DFT results

Compound, Space group, System, Functional, Remark, CBM effective mass [m_0]
O4 P1 Sc1, P6_222, on the lattice of AlPO4, PBEsol, -, 0.64
Ca2 S3 Zn1, P-3m1, -, r2SCAN, -, 0.51
Cd5 Se7 Zn2, R3m, "+1.5% biaxial strain in the (0001) plane, other dimensions held", r2SCAN, -, 0.10
Cu2 Hg1 S2 Se1 Si1 Te1, Cm, -, HSE06, -, 0.17
Bi2 O9 Si3, P6_3/m, -, r2SCAN, -, 0.85
ordered Li0.5Na0.5PbCl3, R3, -, LDA, -, 1.25
RbTlSc2Se4, P-6m2, -, r2SCAN, -, 0.84
C4H4GaI3N2, P-1, -, r²SCAN+D3(BJ), -, 5.07
NaLaIn2I6, R3, -4.5% uniaxial strain along [0001], SCAN, doubtful, 7.75
MgPb3S4, C2/m, -, HSE06, -, 0.26
O3 Sb2, P2_1/m, -, rev-vdW-DF2, -, 1.22
KGaS2, I-42d, -, PBEsol, -, 0.34